According to HSE, W on Si's site in 4H-SiC [P63mc] (4H polytype, charge +1, spin 1/2, on the quasi-cubic site of Si, about Cs symmetry, nucleus: W with 4 C at 1.98 to 2.01 Å, part of the defect and with the most spin) has a net spin on the atom (in its Voronoi cell) of 0.706 electrons, a net s spin on the atom (in its PAW sphere) of 0.059 electrons, a net d spin on the atom (in its PAW sphere) of 0.657 electrons and a net f spin on the atom (in its PAW sphere) of -0.001 electrons. According to PBEsol on HSE06 geometries, Au on Si's site in diamond cubic Si [Fd-3m] (charge 0, spin 1/2, about C1 symmetry, nucleus: Si with 4 Si at 2.35 to 2.36 Å, 5.96 Å from the atom with the most spin) (remark: not the lowest state that a search found; the ground state is unsure) has a net spin on the atom (in its Voronoi cell) of 0.025 electrons. At the PBEsol on HSE06 geometries level, F on O's site next to a vacancy of O in monoclinic HfO2 [P21/c] (charge 0, spin 1/2, on the O site with 4 Hf at a mean 2.20 Å and the O site with 3 Hf at a mean 2.08 Å, about C1 symmetry, nucleus: Hf with 7 O at 2.04 to 2.27 Å, 3.57 Å from the atom with the most spin) shows a net spin on the atom (in its Voronoi cell) of 0.011 electrons. According to DD-PBE0 on HSE06 geometries, a C(Si)-Sn(Si) pair in alpha-quartz silica [P3₂21] (charge +1, spin 1/2, about C1 symmetry, nucleus: Sn with 4 O at 1.88 to 1.99 Å, part of the defect, 3.41 Å from the atom with the most spin) has a net spin on the atom (in its Voronoi cell) of 0.000 electrons.